- Hf4CN [I-4m2]: PBEsol N(E) within ~0.4 eV of E_F 0.448 states/eV per atom
- hcp Ir [P63/mmc]: r2SCAN N(E) within ~0.4 eV of E_F 1.155 states/eV per atom